Computed values

formula, symmetry, system, functional, remark, result
La₃TaO₇, Cmmm, -, vdW-DF-cx, doubtful, hole conductivity effective mass (directional harmonic mean) 1.432 m₀
RuSi₂, Fm-3m, -, DFT-PBE, -, V/N 15.4 Å³/atom
MoReS3Se, P3m1, -, TPSS, -, net spin moment 0.10 μB/atom
Nb₂Ti₂CN₃, Cmmm, -, DFT-PBE, -, N(E) within ~0.2 eV of EF 0.399 states/eV per atom
Cd₃S₂Se, P2/m, (001) in-plane biaxial strain of -1.6%, PBE+SOC, -, N(E) within ~0.4 eV of EF 0.085 states/eV per atom
YRu₂P₂, I4/mmm, -, DFT-PBE, -, V/N 15.7 Å³/atom
ScAlN₂, Pna2₁, -, DFT-r2SCAN, -, V/N 12.2 Å³/atom
Mg₂CdZnO₄, P4/mmm, (100) in-plane biaxial strain of -1.5%, PW91, without LO-TO splitting, highest Γ-point phonon frequency 588 cm^-1
cesium germanium iodide (CsGeI₃), R3m, -, PBEsol+D3, doubtful: this method may have relaxed the cell to another structure than the given one, incompressibility 24 GPa
CoVS₂Br₂, -, 2D form, HSEsol, doubtful, work function φ 5.24 eV
ScTaInC, P3m1, "P3m1-ordered, unlike-pair fraction 17%", SCAN, -, calculated energy gap 0.00 eV
BaCdOS, R3m, -, HSE06@PBE, -, calculated energy gap 2.58 eV